crystal & symmetry & case & theory & result \\
\hline
GeSiN2O & P21, #4 & - & PET-OMAD-S (machine-learned potential) & V/N 12.9 Å³ per atom \\
LiHg3 & P63/mmc & In substituting for Li, under +1.2% of biaxial strain in the (0001) plane, 1 in 6 & PET-OMAD-S (machine-learned potential) & substitutional energy 1.10 eV \\